V5W3Pd4 (space group I4mm), I4mm order with 50% unlike pairs
functional: hybrid DFT (HSE06)
remark: doubtful: it includes the strain energy of another functional's geometry
energy of formation: -0.10 eV per atom

Ca₂YFe₃O₈ (space group P4/mmm)
functional: DFT (PBEsol)
remark: doubtful
energy of formation: -2.24 eV per atom

SrSbAsO₆ (space group P312)
functional: DFT (PBEsol)
energy of formation: -1.94 eV per atom

MnPdCo₃Ni₃ (space group Amm2)
functional: DFT (r2SCAN)
remark: doubtful: it includes the strain energy of another functional's geometry
energy of formation: -0.02 eV per atom

CuCo (space group Pmma)
functional: DFT (LDA)
remark: doubtful: it includes the strain energy of another functional's geometry
energy of formation: 0.18 eV per atom

Lu4FeZn3 (space group P4/mmm)
functional: DFT (r2SCAN)
energy of formation: -0.22 eV per atom

MgLa₃Fe (space group Pm3̄m)
functional: rSCAN
energy of formation: 0.08 eV per atom

CAtN (space group R3m)
functional: PET-MAD-S 1.6+D3(BJ) (machine-learned potential)
energy of formation: 0.47 eV per atom